Simulation summary

a shorted capacitor of polar (Pca21) ZrO2 (001) between RuAl(110) electrodes, 8 cation planes thick, CsCl-type RuAl strained to fit the film, abrupt single-domain model, polarization counted from cubic fluorite by r2SCAN+rVV10 (remark: this method missed its lab check; includes any change in the interface's bonding) => n-type SBH difference between polarization states (away from minus toward the electrode) -0.18 eV, change in electron Schottky barrier height on polarization reversal, scaled to a thick film (P away from minus toward the electrode) -0.16 eV, effective screening length λ -0.013 angstrom
bixbyite In2O3 [Ia-3], iron on the indium site (FeIn), at the In site with 6 O neighbors (average distance 2.19 Å), spin moment 4 μB in the +1 charge state and 5 μB in the 0 charge state by DD-r2SCAN (remark: such values missed their lab check) => Eem for electron capture at q = +1 (vertical, if radiative) 1.54 eV, vertical photoionisation energy for electron release from charge state 0 3.33 eV
SiF3N(CH3)2 adsorbed on Si-terminated C49-TiSi2(021) (axes a < c < b) by rev-vdW-DF2 => internal C-N bond length of the adsorbate 1.47 angstrom, internal N-Si bond length of the adsorbate 1.71 angstrom, d_max(Si-F) within the adsorbate 1.59 angstrom
monoclinic HfO2 [P21/c], Ni on Hf's site, charge -1, spin 1/2, about C1 symmetry, nucleus: O with 3 Hf at 2.09 to 2.20 Å and 1 Ni at 2.16 Å, 2.16 Å from the atom with the most spin by DFT-HSE06 (remark: the ground state is unsure) => a_iso(¹⁷O) -45.1 MHz, axial component of the ¹⁷O hyperfine tensor, (A∥ − A_iso)/2 -9.94 MHz, e²qQ/h for ¹⁷O -1.53 MHz, nuclear quadrupole coupling asymmetry η 0.22, net spin within the atom's Voronoi cell 0.056 electrons, local s-channel spin population (PAW-sphere projection) 0.005 electrons
amorphous In-Ga-Zn-O (In:Ga:Zn = 1:3:2), mean spectrum of 8 random O atoms, defect-free quenched configuration #4, spectral broadening 1 eV, measured ZnO peak used as the energy calibration standard by LAK with a full core hole on r2SCAN geometries (remark: such values missed their lab check; a learned potential made the glass) => oxygen K-edge XAS onset (0.25 Mb cross-section threshold) 532.49 eV, O K-edge XAS intensity-weighted average energy (IWAE, 528–548 eV) 538.68 eV, energy of the absorption maximum in the single-peaked O K-edge spectrum 535.9 eV
RuOF4_ads + AlH3_ads → AlH3F_ads + RuOF3_ads over Ru(0001) by rev-vdW-DF2 => d(Ru–F) at the transition state for the bond being cleaved 2.11 angstrom, r(F···Al) of the newly forming bond in the transition structure 2.52 angstrom, absolute value of the transition-state imaginary frequency, frozen slab 89 1/cm, Bader charge on the adsorbate in the transition state (net) -1.20 e, ZPE correction to the forward barrier -0.01 eV
aqueous cleavage of the Hf-O bond of Hf(OH)3-OY(OH)2(H2O) (a cluster model of doped or mixed HfO2) by HF with H3O⁺, with 3 extra waters treated explicitly, 1 mol L⁻¹ preassembled etchant, metal first coordinates the incoming group by r2SCAN-D4/SMD//B3LYP-D4 (remark: this method missed its lab check; the change with temperature is unreliable; the metal has fewer neighbors than in many solids, so may react far more easily than its film; the metal may hold too few waters; ωB97M-V's barriers on metals are below measured ones; forms with a further bridge, which can be much lower, were left out) => per-bond log10 TST rate (rate in s⁻¹) for 1 M preassociated etchant at T = 80 °C 7.2
amorphous InGaZnO4 (cooled at 270 K/ps), Ga atom (bonded to 4 O at 1.80 to 1.89 Å), defect-free, quenched sample 4 by DFT-r2SCAN (remark: such values missed their lab check; a learned potential made the glass; the sign means little, as η is near 1) => quadrupole interaction constant C_Q of the ⁷¹Ga nucleus 12.3 MHz, asymmetry parameter of the nuclear quadrupole interaction 0.98
N dangling bond (backed by three Si) with added H near the interface of Si3N4 on Si(111), depth in a-Si3N4 = 5.1 Å, relative to interface 1 by DFT-HSE06 (remark: one site in one model; a lower structure may be missing; not checked against measurements) => H detachment energy to a free atom (electron chemical potential at the Si valence band top, positive if bound) 3.46 eV, binding energy Eb with respect to a free H atom (EF at Si mid-gap, Eb > 0 if bound) 2.90 eV, binding energy Eb with respect to a free H atom (EF at the Si CBM, Eb > 0 if bound) 2.34 eV
amorphous In-Ga-Zn-O (In:Ga:Zn = 3:1:2), O atom (bonded to 1 In, 1 Ga and 2 Zn; 2.91 Å from the defect) at an O vacancy (charge +2; the missing O was bonded to 2 In and 2 Zn; nearest metals Zn at 2.1 Å, In at 2.4 Å, In at 2.5 Å, Zn at 2.5 Å and In at 3.2 Å) by DFT-r2SCAN (remark: such values missed their lab check; a learned potential made the glass) => NQCC C_Q for ¹⁷O -3.10 MHz, asymmetry parameter of the nuclear quadrupole interaction 0.53
hydroxylated m-ZrO2(-111) slab with 4.5 bridge-bonded OH per nm² of surface, C atom (in C6H5S; bonded to 2 C and S) of reacted PhSH (split into C6H5S (on Zr) and H (on O)), θ = 0.75 nm⁻² by r2SCAN ΔSCF on r2SCAN+rVV10 geometries (remark: not checked against measurements; other products may be lower) => core-level C 1s binding-energy shift (relative to C bonded to 2 C and S in gaseous PhSH) -1.63 eV, initial-state part of the C 1s shift (relative to C bonded to 2 C and S in gaseous PhSH) -0.38 eV, final-state (screening) part of the C 1s shift (relative to C bonded to 2 C and S in gaseous PhSH) -1.25 eV
neutral Pt atom interacting with a neutral Hg atom in vacuum, lowest electronic state found, relative to the separated-atom limit by scalar-relativistic PBE0 (remark: not checked against measurements; lacks spin-orbit coupling, which matters here) => interatomic potential at 2 Å 2.883 eV, interatomic potential at 2.2 Å 0.235 eV, interatomic potential at 2.4 Å -0.588 eV